Simulation summary

Within HSE06 hybrid DFT, a nearest-neighbor Ti_Hf–V_O pair in orthorhombic hafnium oxide (Pca2_1, #29) (-1 charge state, spin-1/2, at the O site with 4 Hf neighbors at an average distance of 2.18 Å, near-C1 symmetry) (remark: the electron may be partly the host's own) is found to have a spin population summed over all Hf atoms of 0.00 electrons, a spin population summed over all O atoms of 0.08 electrons and a spin population summed over all Ti atoms of 0.92 electrons.